Simulation summary

Q: What does r2SCAN with HSE06 band edges give for a Mn_{Ga} center in SrGa2O4 in P21/c (4e (0.22, 0.56, 0.37)) (remark: further charges may be stable)?
A: The PL band width W(300 K) for hole capture by the 0 state is 0.73 eV.